Calculated properties

| formula | symmetry | method | result |
|---|---|---|---|
| cubic In3GaO | No. 221 | TM | density of states within about 0.2 eV of the Fermi level 0.540 states/eV per atom |
| tetragonal Fe2Ni3Cu | No. 123 | PBEsol | formation energy -0.03 eV/atom |
| orthorhombic TaNbFe | No. 69 | HSE06 | formation energy 0.36 eV/atom |
| LaYNi4Ga2 | P-6m2 | HSE06 | volume 17.2 Å³/atom |